DFT results

Compound	Space group	Case	Theory	Remark	Energy of substitution [eV]
Al3 Ga3 N5 P1	P3m1	Pb_Al (site 2 of 3), 1 in 9	r2SCAN+rVV10	doubtful: it includes the strain energy of another functional's geometry	5.1
half-Heusler ScPtSb	F-43m	Hf substituting for Sc, 1 in 16	PET-OMAD-S (machine-learned potential)	-	0.8
rock-salt silver chloride	-	Pb_Ag, 1 in 16	PBEsol+D3(BJ)	doubtful: it includes the strain energy of another functional's geometry	0.2
rutile iridium oxide	-	P_O, 1 in 16	r²SCAN	doubtful: it includes the strain energy of another functional's geometry	2.4
Ge1 Sb2 Se1 Te3	-	I_Se in a sheet, 1 in 4	PET-MAD-S 1.6 (machine-learned potential)	-	-0.5
Ge1 Ru1 Ti1	P4/nmm	Si_Ge, 1 in 8	vdW-DF-cx	doubtful: it includes the strain energy of another functional's geometry	-0.2
Cd2 Se1 Te1	R3m	Sb_Te, under -1.2% of biaxial strain in the (0001) plane ({111} on the underlying cubic axes), 1 in 7	PET-OMat-S (machine-learned potential)	-	1.5
ZnAl2	P-3m1	Ni substituting for Zn, under -3% of biaxial strain in the (0001) plane ({111} on the underlying cubic axes), 1 in 9	GGA-PBE	-	-0.8
CsBa2PI2	P-6m2	S substituting for I, 1 in 8	SevenNet-l3i5 (machine-learned potential)	-	0.7
Mg1 O2 Zn1	P3m1	Cu_Zn (site 1 of 2), 1 in 8	PET-OMat-S (machine-learned potential)	-	2.5
WMoS2Te2	P3m1	Bi substituting for Te (next to 3 Mo), 1 in 8	SevenNet-l3i5+D3(BJ) (machine-learned potential)	-	0.9
WMoSTe3	P3m1	Ta substituting for Mo, 1 in 4	GGA-PBE	doubtful: it includes the strain energy of another functional's geometry	-0.9